Compound & Space group & Case & Method & Filled surface states above valence top [eV] & Tensile surface stress averaged over directions [N/m] \\
\hline
C6H8CdI2N4 & C2/c & (201) surface, ending in H over H (out of NH), C, C, half a plane of I, C, N (out of NH), H and N & r2SCAN+rVV10 & 0.19 & 0.0 \\
La3MnGaS7 & P63 & (10-10) surface, ending in S over S and La & r2SCAN & 0.26 & 1.1 \\